First-principles data

Bi2Sn3Se6 (R-3m) by r2SCAN+rVV10 => density 6.76 g cm⁻³, energy relative to competing phases 22 meV atom⁻¹, cohesive energy E$_{c}$ 3.32 eV atom⁻¹ [expt.: Bi2Sn3Se6 (cubic, Fm-3m): density 6.5578 g/cm³ (calculated from X-ray cell)]
Ge2 Ru2 Sr1 (I4/mmm, No. 139) by r2SCAN meta-GGA => density 7.50 g cm⁻³, energy relative to competing phases -101 meV atom⁻¹, cohesive energy E$_{c}$ 4.98 eV atom⁻¹, D(E$_{F}$) 0.36 per eV per atom
Al1 N1 O1 Zn1 (Pca2$_{1}$, No. 29) by r2SCAN+rVV10 => density 4.64 g cm⁻³, energy relative to competing phases 9 meV atom⁻¹, cohesive energy E$_{c}$ 4.99 eV atom⁻¹
O6 Pb1 Sn1 Ti2 (Amm2, No. 38) by r2SCAN meta-GGA => density 6.40 g cm⁻³, cohesive energy E$_{c}$ 5.76 eV atom⁻¹
Ge2 Hf3 (P4/mbm, No. 127) by r2SCAN meta-GGA => density 12.09 g cm⁻³, energy relative to competing phases -15 meV atom⁻¹, cohesive energy E$_{c}$ 6.18 eV atom⁻¹, D(E$_{F}$) 0.60 per eV per atom
In (I4/mmm) by r2SCAN meta-GGA => density 7.25 g cm⁻³, energy relative to competing phases 1 meV atom⁻¹, cohesive energy E$_{c}$ 2.40 eV atom⁻¹, D(E$_{F}$) 0.41 per eV per atom [expt.: density 7.31 g/cm³ (face-centred tetragonal, 293 K), cohesive energy 58 kcal/mol, or 2.52 eV per atom (298 K)]
Ce3 I3 Ir1 (I4$_{1}$32, No. 214) by r2SCAN meta-GGA => density 6.61 g cm⁻³, energy relative to competing phases -23 meV atom⁻¹, cohesive energy E$_{c}$ 4.63 eV atom⁻¹
Na6GaGe2 (C2/m) by r2SCAN+rVV10 => density 2.41 g cm⁻³, energy relative to competing phases 162 meV atom⁻¹, cohesive energy E$_{c}$ 2.00 eV atom⁻¹, D(E$_{F}$) 0.39 per eV per atom
Mo3 Na1 Se3 (P6$_{3}$/m, No. 176) by r2SCAN+rVV10 => density 6.28 g cm⁻³, energy relative to competing phases -31 meV atom⁻¹, cohesive energy E$_{c}$ 4.63 eV atom⁻¹
Hg3 La2 (Cmcm, No. 63) by r2SCAN meta-GGA => density 10.37 g cm⁻³, energy relative to competing phases 30 meV atom⁻¹, cohesive energy E$_{c}$ 2.41 eV atom⁻¹, D(E$_{F}$) 0.76 per eV per atom
ScZr4N4 (C2/m) by r2SCAN meta-GGA => density 6.46 g cm⁻³, energy relative to competing phases 22 meV atom⁻¹, cohesive energy E$_{c}$ 6.91 eV atom⁻¹, D(E$_{F}$) 0.40 per eV per atom
C1 Os1 Re1 (P6$_{3}$mc, No. 186) by rev-vdW-DF2 => density 18.69 g cm⁻³, energy relative to competing phases 231 meV atom⁻¹, D(E$_{F}$) 0.41 per eV per atom
Cu2 Hg1 S4 Sn1 (I$\bar{4}$2m, No. 121) by r2SCAN+rVV10 => density 5.67 g cm⁻³, energy relative to competing phases 10 meV atom⁻¹, cohesive energy E$_{c}$ 3.48 eV atom⁻¹, D(E$_{F}$) 0.00 per eV per atom [expt.: density 5.66 g/cm³ (tetragonal, calculated from X-ray cell)]
C15 Laves phase BaRh$_{2}$ by r2SCAN meta-GGA => density 9.39 g cm⁻³, energy relative to competing phases 42 meV atom⁻¹, cohesive energy E$_{c}$ 4.46 eV atom⁻¹, D(E$_{F}$) 0.80 per eV per atom
LiCuO (I4/mmm) by r2SCAN meta-GGA => density 4.25 g cm⁻³, energy relative to competing phases -8 meV atom⁻¹, cohesive energy E$_{c}$ 4.06 eV atom⁻¹
B2 Cu2 S3 Te1 (C2, No. 5) by r2SCAN meta-GGA => density 4.90 g cm⁻³, energy relative to competing phases 119 meV atom⁻¹, cohesive energy E$_{c}$ 4.15 eV atom⁻¹